DFT results

[CCSD(T)//ωB97X-D3(BJ)] electron-induced loss of a singly charged hydrogen cation from gas-phase CuHCl leaving neutral CuCl and 2 free electrons (remark: not checked against measurements): 0 K thermochemical threshold energy = 14.98 eV
[PBE0-D3(BJ)//ωB97X-D3(BJ)] the gas-phase ion-pair formation e⁻ + (SiMe2OMe)2O → CH3Si(O)(CH3)OCH3⁻ + SiMe2(OMe)⁺ + e⁻, parent molecule: 1,3-dimethoxytetramethyldisiloxane (remark: not checked against measurements): 0 K thermochemical threshold energy = 8.88 eV
[r2SCAN-D4//ωB97X-D3(BJ)] the gas-phase dissociative electron attachment e⁻ + GaMe2(NHtBu) → GaMe2 + NHtBu⁻ (remark: not checked against measurements): 0 K thermochemical threshold energy = 2.84 eV
[B2GP-PLYP-D3(BJ)//ωB97X-D3(BJ)] gas-phase dissociative ionization e⁻ + SiF2(OMe) → SiF(OMe) + F⁺ + 2 e⁻ (remark: not checked against measurements): 0 K thermochemical threshold energy = 21.86 eV
[ωB97M-V//ωB97X-D3(BJ)] the gas-phase dissociative electron attachment e⁻ + CFBr → CBr + F⁻ (remark: not checked against measurements): 0 K thermochemical threshold energy = 1.74 eV
[CCSD(T)//ωB97X-D3(BJ)] gas-phase dissociative ionization e⁻ + SiH3(NEt2) → SiH2(NEt2) + H⁺ + 2 e⁻ (remark: not checked against measurements): 0 K thermochemical threshold energy = 17.38 eV
[B2GP-PLYP-D3(BJ)//ωB97X-D3(BJ)] gas-phase CN⁺ production via e⁻ + CH2CN → CN⁺ + CH2 + 2e⁻, parent molecule: cyanomethyl radical (remark: not checked against measurements): 0 K thermochemical threshold energy = 20.01 eV
[CCSD(T)//ωB97X-D3(BJ)] gas-phase dissociative ionization e⁻ + AlMe2(nPr) → AlMe(nPr)⁺ + CH3 + 2 e⁻ (remark: not checked against measurements): 0 K thermochemical threshold energy = 9.48 eV